- InGa3N2As2 (R3m), (11-20) surface, 9.1 Å film: HSE12s+SOC ionization potential (IP) 4.85 eV
- Cs4HgP2(11-20) surface (R-3m, rhombohedral), 6.1 Å thick film: DFT-HSE06 ionization potential (IP) 1.81 eV
- CdInPSe (R3m), (11-20) surface, 4.2 Å film: DFT-HSE06 ionization potential (IP) 6.08 eV
- BiGaSe3(010) surface (P21/m, monoclinic), 7.8 Å thick film: DFT (LDA) (remark: doubtful: the cells may differ in a second way, such as a distortion that only some of them made, so their differences needn't come from the stated change) ionization potential (IP) 5.48 eV
- δ-GaSe, nanosheet, 1 ML: HSE06@PBE ionization potential (IP) 6.24 eV [observed: GaSe (phase not stated): ionisation energy = 5.4 eV]
- PtSe4Sn (C2/m, monoclinic), nanosheet, 3L: DFT (LDA) ionization potential (IP) 5.56 eV
- chalcopyrite CuBSe2 (I-42d), (110) surface, 9.3 Å film: DFT-r2SCAN ionization potential (IP) 5.26 eV
- N2O6Pd (P21/c, monoclinic), nanosheet, 2L: r2SCAN+rVV10 ionization potential (IP) 7.24 eV
- Hg2MgTe3(010) surface (Cc, monoclinic), 13.7 Å thick film: DFT-PBEsol ionization potential (IP) 5.10 eV
- SiAsS (P-1), sheet, 2 layers: HLE17 ionization potential (IP) 6.79 eV
- AgInSe3Sn(110) surface (Cmcm, orthorhombic), 11.3 Å thick film: DFT (LDA) ionization potential (IP) 5.58 eV
- K2NaNbSe4(100) surface (I-42m, tetragonal), 8.0 Å thick film: HISS (remark: doubtful: the cells may differ in a second way, such as a distortion that only some of them made, so their differences needn't come from the stated change) ionization potential (IP) 6.60 eV
- CsFH2Na2(010) surface (Immm, orthorhombic), 6.9 Å thick film: DFT-PBEsol ionization potential (IP) 4.10 eV
- O4SnZr(001) surface (C2/c, monoclinic), 7.6 Å thick film: DFT-PBEsol ionization potential (IP) 6.50 eV
- Br3LiSn, neutral missing tin atom in a sheet, supercell size: 20 atoms: TASK (remark: doubtful) ionization potential (IP) 6.35 eV
- Fr2SnI4 (I4/mmm), (100) surface, 9.2 Å film: HISS+SOC ionization potential (IP) 5.09 eV